Simulation summary

Crystal	Space group	Method	Result
NbB4 (niobium boride)	C2/m, No. 12	HSE	calculated band gap 0.00 eV
YFe4As2	P42/mnm	MACE-MPA-0 (machine-learned potential)	lowest optical phonon at the zone centre (negative if imaginary) 69.11 cm⁻¹